Calculated properties

At the evGW@r²SCAN level, Cd2Zn2S3Se in Amm2, orthorhombic shows a calculated largest energy gap near the Fermi level of 2.180 eV and a calculated electronic gap between occupied and empty levels of 2.180 eV.
According to HSE06 hybrid DFT, ordered K0.4Li0.6Br in C2/m, monoclinic has a calculated largest energy gap near the Fermi level of 5.781 eV and a calculated electronic gap between occupied and empty levels of 5.781 eV.
According to vdW-DF2, HfSnPt2Se8 in P2/m, monoclinic has a calculated largest energy gap near the Fermi level of 0.326 eV and a calculated electronic gap between occupied and empty levels of 0.326 eV.
According to HSE06 hybrid DFT, Ge2As2Te5 in P-3m1, trigonal has a calculated largest energy gap near the Fermi level of 0.494 eV and a calculated electronic gap between occupied and empty levels of 0.494 eV.